{"compound": "RhCoZr2", "space_group": "No. 26", "method": "r2SCAN meta-GGA", "magnetization M [μ_B/atom]": 0.00}
{"compound": "TaAuZn", "space_group": "P4/nmm", "method": "r2SCAN meta-GGA", "avg. Bader charge (Ta) [e]": 0.56, "avg. Bader charge (Au) [e]": -0.80, "avg. Bader charge (Zn) [e]": 0.24}